[HSE06] Sc2O3 in Ia-3, No. 206, diffusion of interstitial Na, bixbyite, 1+ charge state: migration barrier in all three dimensions = 1.50 eV
[HSE06] SnO2 in P42/mnm, No. 136, diffusion of interstitial As, rutile, 5+ charge state: migration energy along [0 0 1] = 0.95 eV
[r2SCAN] Si3N4, As migration by the interstitial mechanism, β-phase, charge -1 (remark: this method missed its lab check): migration energy along the [0 0 1] direction = 0.38 eV
[r2SCAN] YOF in R-3m, No. 166, diffusion of interstitial Be, rhombohedral, 2+ charge state: Em in the (0 0 1) plane = 0.78 eV, upper-bound migration barrier for 3D percolation = 1.31 eV
[r2SCAN on a learned potential's paths] Cu2InGaS4 in I-4, No. 82, diffusion of interstitial Cu, ion charge: 1, path: the easiest: migration barrier = 0.08 eV
[HSE06 on a learned potential's paths] Ruddlesden-Popper Ba2SnO4 in I4/mmm, O migration by the vacancy mechanism, charge: -2, path: the easiest: migration barrier = 0.50 eV
[r2SCAN] WS2 in P63/mmc, No. 194, diffusion of interstitial Ni, bulk 2H, neutral charge state: Em in the (0 0 1) plane = 1.22 eV
[r2SCAN on a learned potential's paths] Ga4As3P in P-43m, No. 215, Ga diffusion via vacancies, ion charge: 3, path: the easiest: migration barrier = 1.92 eV
[RPA+ on r2SCAN's orbitals] ZnO, diffusion of Zn-site Na via Zn vacancies, wurtzite, 3- charge state (remark: The guest and the vacancy have formal charges of one sign, so they may repel, and be kept together only by the definition; this method missed its lab check): Em in the (0 0 1) plane = 1.24 eV
[r2SCAN on a learned potential's paths] Y6WO12 in R-3, Y migration by the vacancy mechanism, charge: 3, path: the easiest: migration barrier = 2.63 eV
[RPA+ on HSE06's orbitals] HfO2, diffusion of interstitial Ag, polar orthorhombic, 1+ charge state (remark: this method missed its lab check): migration energy along the [0 0 1] direction = 1.29 eV
[HSE06] MoS2 in P63/mmc, No. 194, diffusion of interstitial Cl, bulk 2H, 1+ charge state: Em in the (0 0 1) plane = 0.01 eV
[HSE06] Al2O3, diffusion of interstitial Sn, corundum, neutral charge state (remark: In r2SCAN a form with the displaced host atom further from the guest, or the host further rearranged, lies up to 0.4 eV below the lowest compact form; this method missed its lab check): migration energy for three-dimensional diffusion = 2.19 eV
[r2SCAN] BAs in F-43m, No. 216, diffusion of B-site Ga via B vacancies, zinc-blende, 3- charge state (remark: The r2SCAN search in 216 sites also met a path whose top is at only about 3.4 eV): migration barrier in all three dimensions = 3.79 eV, maximum E_saddle among steps that move the dopant = 1.77 eV
[r2SCAN] SiC, diffusion of interstitial Li, 3C, 1+ charge state (remark: this method missed its lab check): migration energy for three-dimensional diffusion = 2.03 eV
[CCSD(T) embedded in RPA+] InP, diffusion of interstitial N, zinc-blende, neutral charge state, unpaired electrons: 1 (remark: In r2SCAN, at the highest saddle, a mostly filled level lies 0.20 eV above the host's conduction edge, so with that method's gap the defect may not hold this charge there; The program warned of gap_may_close and lost_moment; The region's orbitals weren't clearly set apart from the rest in both structures, so the two regions may not be alike): migration energy for three-dimensional diffusion = 1.31 eV